Within DFT-r2SCAN, ScRhAl in Pnma is found to have a reflectance at 450 nm of 52 %, a reflectance at 550 nm of 54 %, a reflectance at 633 nm of 53 % and a reflectance at 650 nm of 54 %. KMnCl₃ in Pnma was studied in DFT-HSE06, where its computed energy band gap equals 4.87 eV.